Calculated properties

1. AlPt<sub>7</sub> (No. 225), at 6 gigapascals: MS0 volume per atom 14.2 Å3/atom